First-principles data

interstitial H atom close to the interface of amorphous HfO2 with single-layer WS2, 0.4 Å into the monolayer WS2 from interface 2, bonded to 1 O at charge +1, bonded to 1 Hf at charge -1 / HISS (remark: one site in one model; a metastable level in HSE06; the same calculation in HSE06 missed its lab check) / transition level above valence band of monolayer WS2 (0/-1) 1.52 eV